Simulation summary

With r²SCAN+rVV10 shifted to the HSE06 gap, we obtain for Rb3KBr4 (Cmmm) a direct absorption onset at α = 1 μm⁻¹ of 5.56 eV, a calculated optical absorption onset relative to E_g of 0.01 eV, a direct absorption onset at α = 10 μm⁻¹ of 6.33 eV, a linear absorption coefficient (direct transitions, 589 nm) of 0.00 per μm and a maximum theoretical PV efficiency for a 0.5-micrometer-thick absorber (direct absorption only) of 0.0 %.